Calculations on Nb2Ni (#140) with DFT (PBEsol) yield a lowest optical phonon at the zone centre (negative if imaginary) of 93.34 cm⁻¹.
Calculations on A15 Ta3Au (Pm-3n) (+1% biaxial strain in the (001) plane) with DFT (PBEsol) yield a lowest optical phonon at the zone centre (negative if imaginary) of 68.53 cm⁻¹.
With DFT (PBEsol), we obtain for Ag2CuVTe4 (#111) a lowest optical phonon at the zone centre (negative if imaginary) of 38.74 cm⁻¹.
With HSE06 hybrid DFT, we obtain for LuCuSnS3 (P21/m) a lowest optical phonon at the zone centre (negative if imaginary) of 43.83 cm⁻¹.